Simulation summary

The reaction SiHCl* → SiCl* + H* (decomposition of an adsorbed fragment; the group's H moves to a surface Ge atom that is bonded to its site) bridging neighbouring atoms of two dimers in one row (Si and Si) on otherwise clean Si0.5Ge0.5(001)-2×1, strained to the lattice of Si (−2.0%) (2.36 nm² cell) was studied in r2SCAN+rVV10 (remark: one random arrangement of the alloy; the reference surface relaxed to a lower form), where its length of the newly formed H-Ge bond in the product equals 1.54 Å.
Ag substituting for one Mo atom at a depth of 1.7 Å in Si-terminated hexagonal MoSi2(10-11) (Ag shifts off the site during geometry optimization) was studied in rev-vdW-DF2, where its height h of Ag above the top atoms of the bare surface equals -0.27 Å, its off-centre displacement of the silver atom equals 1.43 Å, its d_min(Ag–Si) equals 2.60 Å, its d_min(Ag–Mo) equals 2.99 Å, its Ag Bader charge equals -0.12 e and its maximum host-atom displacement Δr_max equals 0.45 Å.
Within rev-vdW-DF2 on r2SCAN+rVV10 geometries, the reaction Si-C + CH3OH → Si-OCH3 + H-C of one molecule with one Si-C bond in non-crystalline SiBCN with 8 atom % H (represented by Si28B24N54C8H10) (attack at the Si of one SiN2C2 unit, 1.81 Å bond taken as typical, leaving C attached to 2 B and 2 Si at 81°, 104° and 132° to this bond) (remark: not checked against measurements; the glass is a bond-switching model; this glass's gap and easiest reactions may be those of defects) is found to have an initial-state energy (molecule next to the bond) referenced to the free gas and the bare glass of -0.77 eV.
Within r2SCAN-D4//ωB97X-D3(BJ), the gas-phase dissociative electron attachment e⁻ + Te(NHMe)(NEtMe) → Te(NEtMe)⁻ + NHMe (remark: not checked against measurements) is found to have a thermochemical onset at 0 K of 0.17 eV.
Within r2SCAN+rVV10, a single Fe adatom at an A step (with a square microfacet) of Zn(0001) (remark: this method missed its lab check on barriers; the adatom is metastable, as it's lower once it enters or rearranges the surface; it may sink or react before it hops; a lower route may have been missed; probably depends on the cell's size) is found to have an E_a for hopping on the upper terrace of 0.223 eV.
an isolated slab with 6 metal-atom layers built from bulk antipolar Pbca Hf0.5Zr0.5O2 in the (001) orientation (indexed with a = 10.0 Å, b = 5.2 Å, c = 5.1 Å, Hf and Zr on alternating planes, each surface with 2 × (2 F in place of one O) per 53 Å²) was studied in LDA on r2SCAN+rVV10 geometries (remark: not checked against measurements), where its γ_surf (mean of both faces, relative to the crystal and free HF and H2O at 0 K) equals 0.11 J m⁻², its relative energy ΔE with the bulk m-phase (P21/c) and isolated HF and H2O at 0 K as reference states equals 56.1 meV per cation, its relative energy of the parent bulk polymorph, referenced to bulk monoclinic P21/c equals 27.2 meV per cation and its absolute vacuum-level difference between the two surfaces equals 0.01 eV.
the reaction Si3H8* → SiH3SiH2SiH2* + H* on Si-terminated MnP-type RhSi(011) (axes b < a < c) precovered with 4.4 PF3 per nm² (surface cell area 1.58 nm²) was studied in rev-vdW-DF2 (remark: this method missed its lab check on clean surfaces' barriers; the saddle has no imaginary mode on a rigid slab; the clean surface was searched harder than the layer; it binds differently on the clean surface), where its change in transition-state energy from the clean surface, with both energies relative to the gas equals 0.76 eV.
Ga_Si near the SiO2/GaN polar-face interfaces (GaN(0001)/a-SiO2, Ga face, interface 1, 5.9 Å into a-SiO2, site coordinated by 4 O) was studied in HSE06 (remark: one site in one model), where its net spin polarization N↑ − N↓ in charge state 0 equals 1 μ_B, its length of the shortest bond formed by the Ga atom, with O, charge state 0 equals 1.749 Å, its IAO charge of the Ga atom, charge state 0 equals 1.27 e and its Hirshfeld spin population of the most spin-polarized atom, O, charge state 0 equals 0.64 μ_B.
*COOH → *COH + *O over Rh(100) was studied in RPBE//rev-vdW-DF2 (remark: not checked against measurements), where its energy of reaction with all species adsorbed separately equals 0.16 eV.
The reaction Si-CH3 + CH3OH → Si-OCH3 + CH4 of one molecule with one Si-CH3 bond in porous organosilicate glass (SiCOH) with a CH3:Si ratio of 2:3 (Si27C18O45H54 model) (attack at the Si of one SiO3C1 unit, 1.84 Å bond taken as typical, leaving C attached to 3 H and 1 Si at 109°, 111° and 112° to this bond) was studied in r2SCAN on r2SCAN+rVV10 geometries (remark: barely checked against measurements; the glass is a bond-switching model; probably about 0.2 eV too low, to judge by coupled cluster on molecules), where its E_TS (vs. free gas + empty glass) equals 1.92 eV and its activation energy relative to the molecule's lowest-energy state next to the bond equals 2.22 eV.
Sc_Hf-v_O in ferroelectric orthorhombic HfO2 (charge +2, spin 1/2, on the O site with 3 Hf at a mean 2.10 Å, about C1 symmetry, nucleus: O with 2 Hf at 2.06 to 2.18 Å and 1 Sc at 2.09 Å, 2.73 Å from the atom with the most spin) was studied in PBEsol on HSE06 geometries (remark: the electron may be partly the host's own; the sign means little, as η is near 1), where its eQV_zz/h at the ¹⁷O nucleus equals -0.86 MHz.
The ligand transfer F* + TiCl4 → Cl* + TiFCl3, which hands Cl to a top Sc atom (originally bonded to 5 F; already with 2 Cl in place of as many F) on ScF3(100) at its fivefold site (1.62 nm² surface cell) was studied in RPBE//r2SCAN+rVV10 (remark: r2SCAN+rVV10 missed its lab check on barriers; a higher saddle may lie on the way; a lower path may exist; other bonds change too; the saddle covers only part of the step), where its activation barrier relative to the adsorbed state equals 0.23 eV, its ΔE_TS (relative to the separated reactants) equals 0.30 eV, its reverse reaction barrier with the products still adsorbed equals 0.04 eV and its largest cumulative energy rise from any state to a later one on the reaction and desorption pathway equals 0.30 eV.
Ge–Ge bond scission by NH2O⁻ in water for the germanium model cluster GeH(GeH3)2–GeH3 (adduct-free direct pathway, 1 M etchant, 3 added explicit waters) was studied in ωB97M-V/SMD//B3LYP-D4 (remark: this method missed its lab check; the change with temperature is unreliable; ωB97M-V's barriers for Ge and SiGe are far above those from measured etch rates), where its free energy of activation ΔG_act (80 °C, max. rise from reactants or any prior minimum) equals 135.1 kJ/mol and its per-bond log10 TST rate (rate in s⁻¹) for 1 M etchant at T = 80 °C equals -7.1.
Within rev-vdW-DF2//r2SCAN+rVV10, the reaction N-H* + AlH3(NMe3) → N-AlH2(NMe3)* + H2 (first ligand exchange) on (10-10) surface of AlN with one NH2 group on each outermost aluminum atom and one hydrogen atom on each outermost nitrogen atom (0.93 nm² supercell) (remark: r2SCAN+rVV10 missed its lab check on barriers; a higher saddle may lie on the way; a lower path may exist) is found to have an energy barrier relative to the adsorbed reactants of 1.00 eV and a ΔE_TS (vs. separated reactants) of 0.11 eV.
Within PBEsol ΔSCF on r2SCAN+rVV10 geometries, an N atom (in C9H17N2O3Zr; bonded to 2 C and Zr; one of 2 alike) of the adsorbed product of the step O-Zr(C5H5)(NMe2)2* + O3 → O-Zr(NMe2)2(C5H5O3)* (earlier: ZrCp(NMe2)3 binds at O-H and loses NMe2 as HNMe2) on α-cristobalite SiO2(101) surface with 4.9 single silanol groups per nm² (adsorption density 0.61 nm⁻²) (remark: not checked against measurements; the product may have lower forms) is found to have a ΔE_B(N 1s) referenced to the mean of 3 N atoms bonded to 2 C and Zr in gas-phase CpZr(NMe2)3 of 0.45 eV.
Within r2SCAN on r2SCAN+rVV10 geometries, an O atom (bonded to C and Al, and to Si of the surface) of intact adsorbed AlMe2(OiPr) on NiSi(010) (clean surface, Pnma indexing, b = shortest axis) (adsorption density 0.44 nm⁻²) (remark: the thin slab distorts; the surface is metastable, as it has a lower form; at best metastable, as a reacted form is lower) is found to have a Bader effective charge of oxygen in the ground state of -1.48 e, an atoms-in-molecules (AIM) charge on O with the core vacancy present and its charge counted of -0.90 e and a Bader electrons gained by the adsorbate upon core-hole creation (overestimates the charge transfer) of 0.34.
Hf_Zr-v_O in monoclinic ZrO2 (charge 0, on the O site with 4 Zr at 2.15 to 2.27 Å, atom: Zr with 6 O at 2.05 to 2.26 Å, 2.2 Å from the defect) was studied in PBEsol ΔSCF on r2SCAN geometries (remark: such values missed their lab check, which had only other elements), where its binding-energy shift of the Zr 3d photoemission peak from its position in the defect-free material equals -0.85 eV.
Within r2SCAN on r2SCAN+rVV10 geometries, an isolated slab with 6 metal-atom layers built from bulk antipolar Pbca HfO2 in the (001) orientation (indexed on a 10.0 × 5.2 × 5.0 Å cell, bare, doped with 1 La for Hf and 1 interstitial H per 52 Å² cell, dopants in the middle layers) (remark: not checked against measurements; includes a rearrangement of a face) is found to have a solution energy relative to hexagonal La2O3, H2O and monoclinic HfO2 of 0.503 eV per La and an abs. change in face-to-face E_vac offset (doped vs. undoped) of 0.97 eV.
Within r2SCAN, an O vacancy in the interfacial region between Al2O3 and the As-terminated In0.5Ga0.5As(001) substrate (1.3 Å into the amorphous Al2O3 from interface 2, the lower As-terminated (001) face of In0.5Ga0.5As against Al2O3, at a site bonded to 3 Al) (remark: one site in one model; includes a wider rearrangement of the stack; not converged with the cell's size; a lower structure may be missing; the same calculation in HSE06 missed its lab check) is found to have a U_eff (q = +1) of -1.41 eV.
HF-mediated Mo–O bond scission in the MoO3 model cluster MoO2(OH)-OMoO2OH in water (2 additional explicit waters, etchant concentration 1 mol/L, via initial coordination of the entering group to the metal) was studied in ωB97M-V/SMD//B3LYP-D4 (remark: this method missed its lab check; the metal has fewer neighbors than in many solids, so may react far more easily than its film; the metal may hold too few waters; ωB97M-V's barriers on metals are below measured ones; forms with a further bridge, which can be much lower, were left out), where its free energy of activation ΔG_act (25 °C, max. rise from reactants or any prior minimum) equals 45.6 kJ/mol and its per-bond log10 TST rate (rate in s⁻¹) for 1 M etchant at T = 25 °C equals 4.8.
Within r2SCAN+rVV10, (Ga + V)-doped rutile TiO2 (16-f.u. cell, Ti sites substituted with 1 Ga and 1 V) (most stable of the configurations tested, unstressed, monoclinic Cm, axes as in ideal rutile with a ≤ b) (remark: not checked against measurements; undoped rutile TiO2 comes out much too soft; includes local shifts around the defects) is found to have a polar displacement parallel to a averaged over titanium sites of 0.010 Å, a mean Ti polar displacement along the b axis of 0.010 Å and a mean Ti polar displacement ⟨u_c⟩ of 0.018 Å.
Within r2SCAN+rVV10//rev-vdW-DF2, CH2CH2OH on the (110) surface of molybdenum precovered with 1.7 C6H6 species per nm² (surface cell area 1.75 nm²) (remark: the same calculation in rev-vdW-DF2 missed its lab check on clean surfaces) is found to have a reaction energy to form it from the gases CH4, H2O and H2 of 1.20 eV.
Within r2SCAN, Cl_O-Ga_Al in α-Al2O3 in R-3c (ground-state configuration in each charge state) (remark: not checked against measurements) is found to have a charge-state +2 relaxation volume, Fermi level pinned to the valence band edge of 16.6 Å3 and a relaxation volume ΔV_rel of the +2 charge state, Fermi energy at the conduction band edge of 32.5 Å3.
Within r2SCAN, vanadium (V, which isn't a vacancy) on Ga's site in GaAl7N8 in Cm (an ordered alloy) is found to have a nearest-neighbour V–N distance, charge state +2 of 1.84 Å, an off-center displacement of V (charge state +2) of 0.02 Å, a nearest-neighbour V–N distance, charge state +1 of 1.89 Å, an off-center displacement of V (charge state +1) of 0.05 Å, a nearest-neighbour V–N distance, charge state 0 of 1.97 Å and an off-center displacement of V (charge state 0) of 0.06 Å.